DFT results

Compound  Case  Functional  Remark  Reactive adsorption energy from the gas (negative if exothermic) [eV]
benzaldehyde adsorbed on Si(100)-(2×1), with one H on each dimer atom  coverage 0.85 per nm², reacted: C7H7O (with H from the surface, on Si)  rev-vdW-DF2//r2SCAN+rVV10  not checked against measurements; other products may be lower  -1.61